- Pb$_{3}$SrO$_{4}$ (Cmmm, no. 65): HSE06 formation energy -1.28 eV per atom
- Pt2CuIn (I4/mmm), (100) surface, 6.0 Å film: r2SCAN+SOC surface formation energy 1.61 J/m2
- Ag5Al, (11-20) film, about 9 Å thick ({110} on the underlying cubic axes): HISS E$_{vac}$ − E$_{F}$ 4.17 eV
- Ti$_{5}$Ru$_{6}$As (Immm, no. 71), (0 0 1) face, thickness t = 19.3 Å: PBEsol E$_{vac}$ − E$_{F}$ 4.64 eV
- Hg$_{3}$ZnSe$_{4}$ (I$\bar{4}$2m, no. 121), (1 0 0) face, thickness t = 12.0 Å: PBEsol ionization potential 5.94 eV
- InGa$_{5}$AlSb$_{7}$ (Cm, no. 8), Va$_{\mathrm{Ga}}^{0}$ (site 5 of 5), 28 atoms per supercell, pure elements as reference: PBEsol (remark: doubtful) formation energy E$_{f}$ 2.03 eV
- Ag$_{2}$Te$_{3}$ (Immm, no. 71), (0 1 0) face, thickness t = 4.3 Å: HISS (remark: doubtful) E$_{vac}$ − E$_{F}$ 4.14 eV
- V$_{12}$GeAs$_{3}$ (Fm$\bar{3}$, no. 202): LDA density of states N(E) averaged over approximately E$_{F}$ ± 0.4 eV 1.024 states/eV per atom